{"formula": "hexagonal Bi3Hf4Te", "sg": "P-6m2", "xc": "DFT (r2SCAN)", "net spin moment [Bohr magnetons per atom]": 0.00}
{"formula": "monoclinic TcHf15O32", "sg": "Cm", "xc": "DFT (r2SCAN)", "E_f [eV/atom]": -3.52}
{"formula": "ThSi", "sg": "Pnma", "xc": "RPBE", "remark": "−1.88 eV on another face", "RPBE-calculated chlorine adsorption energy ΔE_Cl* [eV]": -2.44}
{"formula": "Cu2SiS3", "sg": "Cmc21", "xc": "r²SCAN+rVV10", "mean atomic volume [Å³/atom]": 17.2}
{"formula": "cubic Pd7Li", "sg": "Fm-3m", "case": "(110)-oriented surface", "xc": "DFT (r2SCAN)", "work function Φ [eV]": 4.64}
{"formula": "GaSbO4", "sg": "Cmmm", "xc": "DFT (r2SCAN)", "average surface energy of the equilibrium crystal shape [J/m^2]": 1.17, "area fraction of the dominant facet family in the Wulff shape [%]": 52, "equilibrium crystal shape (ECS) flatness": 2.405, "elongation of the equilibrium crystal shape": 1.14, "sphericity of the Wulff shape": 0.80, "E_f of a 5 nm nanoparticle [eV/atom]": -1.676}
{"formula": "PbMn2F6", "sg": "Pnma", "xc": "r²SCAN+U", "E_f [eV/atom]": -2.82}
{"formula": "orthorhombic CuPt2Sr3", "sg": "Pnma", "case": "(001)-oriented surface", "xc": "DFT (r2SCAN)", "surface energy per unit area [J/m^2]": 0.68}